Simulation summary

NbTe4Br (C2/c); r2SCAN+rVV10; occupied Br 4p band centre relative to the VBM: -2.27 eV
LaScSi3 (Cmcm); DFT-r2SCAN; calculated band gap: 0.00 eV
Ni9ZnSn2 (P4/mmm); DFT-r2SCAN; net magnetization: 0.17 T; degree of spin polarisation at the Fermi energy: -66 %
VO(SeO3)·H2O (P-1); r2SCAN+U+rVV10; mean Bader charge on vanadium atoms: 2.15 e; mean Bader charge on hydrogen atoms: 0.64 e; mean Bader charge on selenium atoms: 2.13 e; mean Bader charge on oxygen atoms: -1.11 e
Ni3Zn7 (C2/m); DFT-r2SCAN; ε1 at 633 nm: -1.9; Im(ε) at 633 nm: 9.8
NiPTe (Pbcn); r2SCAN+rVV10; mean Bader charge on nickel atoms: 0.13 e; mean Bader charge on phosphorus atoms: -0.14 e; mean Bader charge on tellurium atoms: 0.01 e
Hf3RuPd2 (P4/mmm); DFT-r2SCAN; zz component of the Ru electric-field-gradient tensor in its principal axis system: -1.24 ×10²¹ V/m²; EFG asymmetry parameter η at the Ru site: 0.00; magnitude of CQ(Ru): 13.8 MHz; Ru NQR frequency ν_NQR (highest line): 4.15 MHz
TiRhIrCu (F-43m); DFT-r2SCAN; unscreened plasma energy of the conduction electrons: 4.82 eV; lowest volume plasmon energy Ep: 9.60 eV; solar energy absorption of an opaque layer: 40 %; daylight transmission at 10 nm thickness: 16 %; average interband ε₂ between 800 and 2500 nm: 34
CaPdAg3 (P21/m); DFT-r2SCAN; Fermi-level density of states: 0.31 per eV per atom
CuAl5Se8 (C2); DFT-r2SCAN; DOS effective mass md* of the conduction band: 0.29 m₀; conduction band effective density of states Nc at room temperature: 3.9e+18 cm^-3; ΔE to next CB: 0.19 eV; effective mass (holes): 1.7 m₀; hole density-of-states effective mass: 3.8 m₀; valence-band effective DOS at room temperature: 1.9e+20 cm^-3
Sr3LaTi2O8 (P1); r2SCAN+U; O 2p electron count per atom (filled states): 5.1; occupied O 2p band centre relative to the VBM: -4.83 eV
Sr2PdAu3Bi4 (P-4m2); r2SCAN+rVV10; C_abs/V of a small sphere in water (400–700 nm): 17 μm²/μm³; C_abs/V of a small sphere in water (700–1350 nm): 6.6 μm²/μm³
Mg17Al11Sn (Cm); DFT-r2SCAN; mean Bader charge on magnesium atoms: 1.35 e; mean Bader charge on aluminum atoms: -1.87 e; mean Bader charge on tin atoms: -2.44 e
La2MgCu4Si3 (P-4m2); DFT-r2SCAN; optical reflectivity R at 450 nm: 48 %; optical reflectivity R at 550 nm: 47 %; optical reflectivity R at 633 nm: 45 %; optical reflectivity R at 650 nm: 46 %
La7Ru4C9 (C2/m); DFT-r2SCAN; plasma energy: 1.31 eV; Fermi-surface rms average of vF: 1.71 ×10⁵ m/s; ρ0λ product: 53.0 ×10⁻¹⁶ Ω m²; ωp,min: 1.19 eV; plasma frequency along the direction where it is highest: 1.39 eV; electrical resistivity times electron mean free path (ρ·λ) for transport along the best axis: 47.8 ×10⁻¹⁶ Ω m²
BiThNTe2 (P4/nmm); r2SCAN+rVV10 shifted to the HSE06 gap; n⊥c (λ = 589 nm): 2.39; refractive index nc at 589 nm: 4.23